According to DFT (r2SCAN), Cr3Ge5Se2Te6 in Cm (remark: doubtful: it includes the strain energy of another functional's geometry) has a ΔHf of -0.1 eV per atom. According to rVV10, Ta4MoTe10 in R3m has a ΔHf of -0.2 eV per atom.